First-principles data

Task: estimate the DFT-r2SCAN result for Na4AgAlSn2 [C2/m] (remark: doubtful).
Answer: N(E) within ~0.2 eV of EF 0.113 states/eV per atom

Q: What does DFT-PBEsol give for orthorhombic NiPtCoFe [Pmmm, No. 47] (under biaxial strain of +1% in the (001) plane)?
A: The N(E) within ~0.2 eV of EF is 0.740 states/eV per atom, the electron spin polarization in an energy window around EF is -46.43 %, the highest spin magnetic moment among all atomic sites is 2.842 μ_B, the energy difference ΔE with respect to the unstrained lattice is 2.356 meV per atom and the average in-plane normal stress (+ tensile, − compressive) is 3.366 GPa.